Simulation summary

Compound	Method	Remark	Adsorption energy referenced to the isolated gas-phase atom (negative if bound) [eV]
lone Ti adatom on 3% biaxially compressed Cu(100)	r2SCAN+rVV10	this method missed its lab check on metal adatoms	-3.458
Pd_1 on Rh(100)	RPBE	the same calculation in r2SCAN+rVV10 missed its lab check on metal adatoms	-3.111
one Ag atom adsorbed on the Al(111) slab with an applied equibiaxial tensile strain of 3%	PBEsol	the same calculation in r2SCAN+rVV10 missed its lab check on metal adatoms	-2.596
H_1 on Ir(100)	RPBE	not checked against measurements	-2.803
a single Pt adatom on Pt(111) with a quarter monolayer of N	r2SCAN+rVV10	this method missed its lab check on metal adatoms; the program warned about an electronic state; the added element's arrangement is assumed	-4.086
isolated molybdenum adatom on a two-layer pseudomorphic molybdenum film on the (0001) surface of ruthenium	r2SCAN+rVV10	this method missed its lab check on metal adatoms; the adatom is partly embedded, or the surface buckles under it; the added element's arrangement is assumed	-4.558
single adsorbed Hf atom on θ-TaN(0001) bearing a full NH layer at the next N positions	rev-vdW-DF2	the same calculation in r2SCAN+rVV10 missed its lab check on metal adatoms; it has partly or wholly broken a bond of the surface; an idealized termination	-7.764